Crystal, Space group, System, Theory, Remark, Result
amorphous indium zinc oxide with an atomic In:Zn ratio of 5:1, -, "In atom (with a share of the trapped electrons; neighbours O at 2.10, 2.15, 2.19, 2.33 and 2.60 Å; nearest metal In at 3.10 Å; 1.85 Å from the defect) at an O vacancy (charge 0; the missing O was bonded to 3 In; nearest metals In at 1.7 Å, In at 1.8 Å, In at 2.1 Å, In at 3.5 Å and In at 3.8 Å)", DFT (r2SCAN), "such values missed their lab check, which had only other elements; a learned potential made the glass; it may ionize in a larger cell", ¹¹⁵In nuclear quadrupole coupling constant (C_Q) 226 MHz; η_Q 0.37
"β-Si3N4(10-10) slab, initially unpassivated, carrying adsorbed hydrogen at an areal density of 13.6 atoms/nm²", -, "reaction H(g) → H(surface), 1.32 nm² cell", HSE06//r2SCAN+rVV10, "not checked against measurements; a rebuilt layer, which a real surface needn't reach", mean energy of reaction for building up this coverage from zero -3.23 eV
h-BN, P63/mmc, "N on B's site, at the measured lattice, charge +1, spin 1/2, about D3h symmetry, nucleus: B with 3 N at 1.44 to 1.45 Å, 4.41 Å from the atom with the most spin, mean of 6 alike", hybrid DFT (HSE06), in a test radical the isotropic part was over 25% off the all-electron value, ¹¹B Fermi contact term A_iso 0.03 MHz; b(¹¹B) (A∥ = a + 2b) 0.26 MHz
"hydroxylated α-Al2O3(0001), with 15.3 bridging OH per nm²", -, "reaction O-H* + (O)2GaMe* → (O)3Ga* + CH4 (later ligand exchange; following O-H* + GaMe3 → O-GaMe2* + CH4 and then O-H* + O-GaMe2* → (O)2GaMe* + CH4; the grafted Ga is bonded to two O and one OH of the surface), 1.37 nm² cell", r2SCAN+rVV10, -, "slab HOMO energy vs. vacuum after reaction (any gas-phase product removed) -5.84 eV; E_LUMO of the reacted slab vs. vacuum (any gas-phase product removed) -0.75 eV; outward dipole of the supercell after the reaction and removal of any gaseous by-product, minus that of the pre-reaction surface -0.07 e Å"
dissociation of adsorbed Hf(NH)F into adsorbed Hf(NH) and F on the Hf/N-terminated HfN(100) surface, -, -, harmonic transition-state theory on r2SCAN+rVV10//rev-vdW-DF2, the same calculation in rev-vdW-DF2 missed its lab check on barriers, "log10 k_f(200 °C) in s⁻¹ -3.2; log10 k_f(300 °C) in s⁻¹ -0.4; log10 k_f(400 °C) in s⁻¹ 1.6; log10(k_rev/s⁻¹) at 300 °C, per site at unit coverages 6.4"
hexagonal La2O3, P-3m1, Co on La's site, r2SCAN with HSE06 band edges, less sure for a partly filled d or f shell; r2SCAN misplaces the host's 4f levels; the carriers may be the host's own; a charge may not be stable; the host's gap may be too narrow; this method missed its lab check, charge-state transition level (+4/+3) referenced to the VBM 0.69 eV; charge-state transition level (+4/+3) under the CBM 4.60 eV
clean rutile TiO2(110) surface, -, "C atom (in CHO2; bonded to H and 2 O) of reacted HCOOH (split into CHO2 (on Ti) and H (on O)), coverage 0.87 per nm²", r2SCAN on r2SCAN+rVV10 geometries, other products may be lower, Q_Bader of C (ground state) 1.64 e
formation of RhCl2* and Cl* from RhCl3* on the Al/Rh-terminated RhAl(110) slab with C2H5 preadsorbed at a surface density of 4.9 nm⁻², -, 1.01 nm² cell, harmonic transition-state theory on rev-vdW-DF2, "this method missed its lab check on clean surfaces' barriers; the layer rearranges into a higher form than its reference, and a lower one may exist; may be too fast, as any rise to the separated fragments isn't counted; further bonds break past the saddle", "log10 k_f(200 °C) in s⁻¹ 9.1; log10 k_f(300 °C) in s⁻¹ 9.9; log10 k_f(400 °C) in s⁻¹ 10.5; log10 γ (reaction probability per gas-phase collision with the surface, no blocking by the layer, 300 °C) 0.0"
"AlH(CH3)2* → AlH(CH3)* + CH3* on the (110) face of NiAl, Al/Ni-terminated, with 3.2 PF3 nm⁻² preadsorbed", -, 0.94 nm² cell, optB88-vdW//rev-vdW-DF2, this method puts whole depositions too far uphill, "reaction energy E_rxn, non-interacting separate adsorbates -0.01 eV"
a free-standing (110) film of 6 cation layers cut from rutile (P42/mnm) TiO2, -, "2×1 cell, bare, doped with 1 Y for Ti and 1 interstitial H per 38 Å² cell, dopants in the outermost cation layer", r2SCAN on r2SCAN+rVV10 geometries, not checked against measurements, "solution energy (taking up bixbyite Y2O3 and H2O and giving off rutile TiO2) 0.225 eV per Y; Δ(E_vac,near − E_vac,far) on doping (faces near to and far from the dopants) -1.24 eV"
hydrolytic cleavage of the silicon–nitrogen bond of the SiCN model compound SiF3-NHCH3 by H3O⁺ in aqueous acid, -, "3 further explicit waters, etchant at 1 mol/L, associative path", DLPNO-CCSD(T)/CBS//B3LYP-D4 plus ωB97M-V/SMD solvation, "this method missed its lab check; probably too high, as the hydronium must stay beside the bond; ωB97M-V's Si-N barriers are far below those from measured etch rates", largest free energy barrier at 25 °C measured from the reactants or any preceding on- or off-pathway minimum 64.2 kJ/mol; log10 of the reaction rate per bond in 1/s from the Eyring equation at 25 °C with 1 M etchant 1.5
reaction Al(N(CH3)2)Cl* → Al(N(CH3)2)* + Cl* on Al/Cu-terminated θ-CuAl2(101), -, -, RPBE//rev-vdW-DF2, this method puts whole depositions too far uphill, "reaction energy E_rxn, non-interacting separate adsorbates 0.27 eV"
fcc Al Σ5 (310)[001] symmetric tilt grain boundary with Mg segregant, -, "substituting for Al, 0.99 solute atoms per nm²", r2SCAN + Landauer transport, this method missed its lab check on pure metals' clean boundaries; may not be converged, segregation-induced change in GB specific resistance 0.029 fΩ m²; resistance–area product (RA) 0.374 fΩ m²; average probability of electron reflection 35.0 %; conductance per area from the Landauer formula 0.9343 ×10¹⁵ S/m²
amorphous In-Ga-Zn oxide (In:Ga:Zn = 1:3:6), -, "In atom (with a share of the trapped electrons; neighbours O at 2.14, 2.18 and 2.23 Å; nearest metal Ga at 2.65 Å; 2.83 Å from the defect) at interstitial H (charge -1; as a hydroxyl; nearest metals Zn at 2.6 Å, Zn at 2.6 Å, Zn at 2.6 Å, Ga at 2.7 Å and Zn at 2.7 Å)", DFT (r2SCAN), "not checked against measurements; a learned potential made the glass; metals trap two of the electrons, and in HSE06 such forms are almost never as stable as charge +1; includes a lasting rearrangement of the glass; without the cell's charged background, about 0.2 eV higher per unit of positive charge; with the core hole its sign may differ", "ΔE_B(In 1s, initial state) with respect to the pristine-film In average 0.44 eV; In 1s BE shift (initial state only, same atom, defective minus pristine) 0.26 eV"
wurtzite AlN with Zr on 6.25% of the cation sites and compensating vacancies on 2.08% of the cation sites, -, "(0001) film at +1% biaxial strain, one quasi-random Al44Zr3N48 cell, lowest unconstrained path found for polarization reversal in 48 formula units", r2SCAN+rVV10, not checked against measurements, ferroelectric switching barrier 75.3 meV per formula unit
nitrogen on the oxygen site near the interface of a-Al2O3 on a-InGaZnO4, -, 0.6 Å into the amorphous InGaZnO4 from interface 2, HISS, one site in one model; a metastable level in HSE06; the glass itself may hold the carrier; includes a wider rearrangement of the stack; an unsure charge correction; its depth differs with its charge; the same calculation in HSE06 missed its lab check, thermodynamic charge-state transition energy (+4/+3) measured from the valence band top of amorphous InGaZnO4 2.86 eV
amorphous Ga2O3, -, "O atom (neighbours Ga at 1.82 Å (which has 5 O), Ga at 1.92 Å (5 O), Ga at 1.98 Å (5 O); 2.2 Å from the defect) at an O vacancy (charge 0; the missing O was bonded to 3 Ga; nearest metals Ga at 1.4 Å, Ga at 1.5 Å, Ga at 2.8 Å, Ga at 3.2 Å and Ga at 3.3 Å)", r2SCAN with a full core hole, such values missed their lab check; a learned potential made the glass, O K-edge onset energy relative to that of the same atom in the defect-free cell 0.01 eV; O K-edge XAS centroid shift vs. the same atom in the defect-free structure -0.59 eV
Ga_Si near the SiO2/Al0.25Ga0.75N heterointerface on the polar faces, -, "5.8 Å into the amorphous SiO2 from interface 2, the N face, (000-1), of Al0.25Ga0.75N against SiO2, at a site bonded to 4 O, Fermi level at the VBM of Al0.25Ga0.75N, against α-Ga and Si", DFT (r2SCAN), one site in one model; not checked against measurements, formation energy of the 0 charge state 5.45 eV; formation energy of the -1 charge state 5.76 eV
InGaZnO4 in a low-density amorphous state at 4.75 g/cm³, -, "In atom (bonded to 5 O; 3.71 Å from the defect) at two interstitial H from a split H2 (charge 0; as one H on metal and a hydroxyl; the metals nearest to either H are Zn at 1.6 Å, Ga at 2.5 Å, Zn at 2.5 Å, Ga at 3.2 Å and In at 3.7 Å)", DFT (r2SCAN), "such values missed their lab check, which had only other elements; a learned potential made the glass", ¹¹⁵In nuclear quadrupole coupling constant (C_Q) 209 MHz; η_Q 0.59
RuAl, Pm-3m, "Bi migration by the vacancy mechanism, on Al's site, paired with a vacancy of Al", RPBE on r2SCAN geometries, the same calculation in r2SCAN missed its lab check; a structure wasn't relaxed in its final electronic state; an upper bound; the vacancy wasn't relaxed in its final electronic state, activation energy for diffusion with a frozen-in vacancy concentration 2.58 eV
(101) face of α-cristobalite (SiO2) bearing 4.9 single silanols (≡Si–OH) per square nanometre, -, "reaction O-Ti(OEt)3* + H2O → O-Ti(OH)(OEt)2* + EtOH (co-reactant's ligand exchange; following O-H* + Ti(OEt)4 → O-Ti(OEt)3* + EtOH; the grafted Ti is bonded to one O of the surface), 1.63 nm² cell", r2SCAN+rVV10, -, "saddle-point distance R(Ti···O) of the bond formed in the reaction 2.08 Å; H-O distance at the transition state (a bond that the reaction forms, shorter of two) 1.18 Å; H-O distance at the transition state (a bond that the reaction forms, longer of two) 1.47 Å; transition-state O-H bond length, shorter of the two bonds broken 1.03 Å; interatomic O-H distance at the TS for the longer of two bonds that break 1.23 Å; TS bond length of the scissile Ti-O bond 2.08 Å"
titanium monosilicide, "Pnma, #62", "Cd diffusion by exchange with a vacancy, on Si's site, paired with a vacancy of Si, axes b < c < a", DFT (r2SCAN), this method missed its lab check; an upper bound, activation energy for diffusion with a frozen-in vacancy concentration 3.04 eV
clean Co(0001) surface, -, "O atom (bonded to C; one of 3 alike) of intact adsorbed W(CO)6, coverage 1.19 per nm²", r2SCAN on r2SCAN+rVV10 geometries, "at best metastable, as a reacted form is lower; a charge-transfer final state, so the main line may lie higher", "final-state Bader charge of O, including the core-hole charge -0.72 e; ΔN_Bader of the adsorbate (core-hole state minus ground state, overestimates charge transfer) 0.87"
alpha-quartz germanium dioxide, "P3121, #152", "substitutional Mg impurity at the Ge site, charge +2, spin 2, about C1 symmetry, nucleus: Ge with 4 O at 1.72 to 1.82 Å, 3.42 Å from the atom with the most spin", r2SCAN on HSE06 geometries, "a lower, rearranged state exists; the ground state is unsure; the isotropic part lacks core polarization", ⁷³Ge Fermi contact hyperfine interaction 4.47 MHz; b(⁷³Ge) (hyperfine tensor with A∥ = a + 2b) 0.10 MHz